Q: What does PBEsol give for Tb5Ga2Bi2 (Cmce)?
A: The formation energy is -0.76 eV/atom.

Task: estimate the Boltzmann equation in the hybrid HSE06, with O's mass set to 64 result for lanthanum cobalt phosphide oxide (P4/nmm, no. 129) (temperature: 300, mass of: O, mass: 64.0) (remark: without scattering by electrons or spins, k-mesh untested; metallic, and in good metals electrons carry most of the heat; the lattice part leaves out scattering by electrons, so may be too high).
Answer: lattice thermal conductivity along b at 300 K by the Boltzmann equation in HSE06, with one element's mass changed 19.70 W/(m K) and lattice thermal conductivity along c at 300 K by the Boltzmann equation in HSE06, with one element's mass changed 4.77 W/(m K)

Q: What does AMSET, without screening, in r2SCAN with spin-orbit coupling give for BaIn2As2 (P2/m) (temperature: 600, carriers: electrons, doping: 19)?
A: The mobility of electrons at 600 K by AMSET is 198 cm²/(V s), the Seebeck coefficient with 10¹⁹ electrons per cm³ at 600 K by AMSET is -158 μV/K and the peak power factor with electrons at 600 K by AMSET is 5.7 μW/(cm K²).

Q: What does r2SCAN+rVV10 give for Ti3NbO8 (P2/m, no. 10)?
A: The formation energy is -3.24 eV/atom.

Q: What does r2SCAN, quasi-harmonic to first order give for sinoite (disilicon dinitride oxide)?
A: The mean linear thermal expansion at 300 K by r2SCAN is 1.1 10⁻⁶/K, the mean linear thermal expansion from 300 to 1000 K by r2SCAN is 2.6 10⁻⁶/K, the mean Grüneisen parameter at 300 K by r2SCAN is 0.24 and the thermal pressure coefficient at 300 K by r2SCAN is 0.45 MPa/K.
Measurements on it find a linear thermal expansion coefficient of 4.3 10⁻⁶/K (ceramic, 298 to 1273 K).

Q: What does HSE06 give for cubic Na3PSe4 (I-43m)?
A: The computed least direct gap is 2.01 eV.

Q: What does r2SCAN+rVV10 give for CuZn2AlTe4 (I-42m, no. 121)?
A: The formation energy is -0.47 eV/atom.

Q: What does r2SCAN+rVV10 give for Mg4ZnSe5 (Cmc21)?
A: The net magnetic moment is 0.00 μB/atom.

Task: estimate the G₀W₀@r2SCAN (with r2SCAN's spin-orbit coupling added) result for MgZnS2 (Pna2_1, no. 33).
Answer: computed least direct gap by G0W0 with spin-orbit coupling 4.62 eV and computed excess of the least direct gap over the band gap by G0W0 with spin-orbit coupling 0.00 eV

Task: estimate the Boltzmann equation in r2SCAN+U result for MnVO4 (Imma, no. 74) (remark: without scattering by spins).
Answer: ratio of the best direction's lattice thermal conductivity to the worst's at 300 K by the Boltzmann equation in r2SCAN+U 3.97, lattice thermal conductivity in its worst direction at 300 K by the Boltzmann equation in r2SCAN+U 4.55 W/(m K) and mean lattice thermal conductivity in r2SCAN+U at 300 K 12.3 W/(m K)

Q: What does r2SCAN+rVV10 give for AgCd2AlS4 (Pmn2_1, no. 31)?
A: The bulk modulus is 67 GPa.

Task: estimate the r2SCAN+rVV10 result for rocksalt rubidium iodide (Fm-3m, no. 225).
Answer: net magnetic moment 0.00 μB/atom

Q: What does r2SCAN+rVV10 give for LaNdSe3 (Pnma)?
A: The lattice thermal conductivity along a at 300 K by the Boltzmann equation in r2SCAN is 2.04 W/(m K), the lattice thermal conductivity along b at 300 K by the Boltzmann equation in r2SCAN is 3.06 W/(m K), the lattice thermal conductivity along c at 300 K by the Boltzmann equation in r2SCAN is 1.49 W/(m K), the free path beyond which half of the heat is carried at 300 K by the Boltzmann equation in r2SCAN is 15.9 nm, the mean lattice thermal conductivity with one isotope of each element at 300 K by the Boltzmann equation in r2SCAN is 2.23 W/(m K) and the share of the heat-carrying phonons' scattering that is by four-phonon collisions at 300 K by the Boltzmann equation in r2SCAN is 5.6 %.

Task: estimate the Boltzmann equation in r2SCAN result for KY2CuS4 (Cmcm, no. 63).
Answer: share of the lattice thermal conductivity that is tunnelling between modes in r2SCAN at 300 K 5.39 %, ratio of the best direction's lattice thermal conductivity to the worst's at 300 K by the Boltzmann equation in r2SCAN 1.85, lattice thermal conductivity in its worst direction at 300 K by the Boltzmann equation in r2SCAN 2.40 W/(m K), mean width of the phonons, as a share of their frequency, in r2SCAN at 300 K 2.1 % and mean lattice thermal conductivity at 300 K by the Boltzmann equation in r2SCAN 3.19 W/(m K)

Q: What does r²SCAN give for Ba2ZnSe3 (Pnma, no. 62)?
A: The volume is 30.1 Å³/atom.

Q: What does r2SCAN+rVV10 give for Ba3MgTl (Cmcm, no. 63)?
A: The highest plasma frequency of any direction is 2.90 eV.

Task: estimate the r2SCAN+U result for HfGeVO6 (P2/c, no. 13).
Answer: formation energy -2.74 eV/atom

Task: estimate the G₀W₀@r2SCAN result for A15 Mo3Ir.
Answer: lifetime of electrons at 2 eV by G0W0 6.6 fs, inelastic mean free path of electrons at 2 eV by G0W0 2.53 nm, inelastic mean free path of electrons at 5 eV by G0W0 1.1 nm, lifetime of holes at 2 eV by G0W0 7.9 fs and inelastic mean free path of holes at 2 eV by G0W0 2.4 nm

Task: estimate the r²SCAN result for the (111) surface of YMn2Pd9 (P4/mmm, no. 123).
Answer: work function 4.28 eV

Q: What does r²SCAN give for Sc3Ni8Au (R3m)?
A: The shear modulus is 76 GPa and the Young's modulus is 197 GPa.

Task: estimate the r²SCAN result for TmPd2Si (Pnma, no. 62).
Answer: mean ε2 of the transitions between bands from 800 to 2500 nm 30.9, mean absorption of a small sphere in water from 700 to 1350 nm 5.0 μm² per μm³ and mean absorption of a small sphere in water from 400 to 700 nm 17.0 μm² per μm³

Q: What does linear response in r2SCAN give for BaPd5 (P6/mmm)?
A: The electron-phonon coupling λ in r2SCAN, with any correction for spin-orbit coupling is 0.38.

Q: What does r²SCAN give for YSc2S3 (P-3m1, no. 164)?
A: The density is 4.05 g/cm³, the energy above competing phases is 22 meV/atom, the cohesive energy is 5.64 eV/atom and the states at Fermi level is 0.49 per eV per atom.

Task: estimate the r²SCAN result for Y4In2O (P2_1/m, no. 11).
Answer: volume 26.4 Å³/atom

Q: What does r²SCAN give for Pr3Pd2PtAl3 (P-62m, no. 189) (remark: 4f moments left out)?
A: The net magnetic moment is 0.00 μB/atom.

Q: What does r²SCAN give for Ti2NbC (C2/m, no. 12)?
A: The resistivity at 300 K of a square wire 8 nm wide in r2SCAN, with any correction for spin-orbit coupling is 31.3 μΩ cm, the Drude lifetime of the electrons at 300 K in r2SCAN, with any correction for spin-orbit coupling is 6.3 fs, the phonon-limited resistivity at 77 K by Ziman's formula in r2SCAN, with any correction for spin-orbit coupling is 6.87 μΩ cm, the plasma energy in r2SCAN, with any correction for spin-orbit coupling is 4.24 eV, the rise of the phonon-limited resistivity with temperature at 300 K is 0.374 % per K and the ratio of the highest to the lowest resistivity by direction in r2SCAN, with any correction for spin-orbit coupling is 3.14.

Task: estimate the r2SCAN, without spin-orbit coupling, over all directions result for ScWN3 (R3c).
Answer: mean electron effective mass 0.67 m_e

Q: What does r²SCAN give for Yb2FeS4 (Fd-3m, no. 227)?
A: The formation energy is -1.63 eV/atom.

Task: estimate the r²SCAN result for vanadium aluminium carbide MAX phase (P6_3/mmc, no. 194).
Answer: resistivity at 300 K of a square wire 8 nm wide in r2SCAN, with any correction for spin-orbit coupling 22.0 μΩ cm, Drude lifetime of the electrons at 300 K in r2SCAN, with any correction for spin-orbit coupling 15.6 fs, phonon-limited resistivity at 77 K by Ziman's formula in r2SCAN, with any correction for spin-orbit coupling 1.08 μΩ cm, plasma energy in r2SCAN, with any correction for spin-orbit coupling 4.11 eV, rise of the phonon-limited resistivity with temperature at 300 K in r2SCAN, with any correction for spin-orbit coupling 0.458 % per K and ratio of the highest to the lowest resistivity by direction in r2SCAN, with any correction for spin-orbit coupling 4.44

Q: What does r²SCAN give for Zn5TeSe4 (I-4, no. 82)?
A: The density is 5.37 g/cm³, the energy above competing phases is 11 meV/atom and the cohesive energy is 2.76 eV/atom.

Q: What does r²SCAN give for Li5NbO5 (C2/m, no. 12)?
A: The density is 3.24 g/cm³, the energy above competing phases is 10 meV/atom and the cohesive energy is 5.03 eV/atom.

Q: What does r²SCAN give for the (111) surface of NaCu3Se2 (C2/m)?
A: The surface energy is 0.36 J/m2.